formula	space group	method	result	expt.
monoclinic W2CeCN2	C2/m, no. 12	PBE	density 12.64 g/cm³; energy above competing phases 139 meV/atom; cohesive energy 7.18 eV/atom; states at Fermi level 0.49 per eV per atom	-
Bi2ThSbO4F5	P21/m	r2SCAN	density 7.76 g/cm³; energy above competing phases 53 meV/atom; cohesive energy 4.86 eV/atom	-
trigonal Co6Mn3Ge2Si	P-3m1, no. 164	r2SCAN	density 8.49 g/cm³; energy above competing phases 2 meV/atom; cohesive energy 4.55 eV/atom; states at Fermi level 0.29 per eV per atom	-
hexagonal AgF (silver monofluoride)	P63/mmc, no. 194	r2SCAN	density 7.43 g/cm³; energy above competing phases -31 meV/atom; cohesive energy 3.03 eV/atom	AgF (Fm-3m): density 7.076 g/cm³ (293 K), cohesive energy 571 kJ/mol (heats of formation)
hexagonal InSeI (indium selenide iodide)	P63mc, no. 186	r²SCAN+rVV10	density 5.20 g/cm³; cohesive energy 2.90 eV/atom	InSeI (tetragonal, I41/a): density 4.69 g/cm³ (experimental density, not X-ray)
monoclinic PdBeKF5	C2/c, no. 15	r2SCAN	density 3.66 g/cm³; cohesive energy 4.26 eV/atom	-
trigonal ordered CoBr1.5Cl0.5	P3m1, no. 156	r²SCAN+rVV10	density 4.44 g/cm³; energy above competing phases 120 meV/atom; cohesive energy 3.24 eV/atom	-
RhPd8As	C2/m	PBE	density 11.19 g/cm³; energy above competing phases 36 meV/atom; cohesive energy 3.96 eV/atom; states at Fermi level 1.54 per eV per atom	-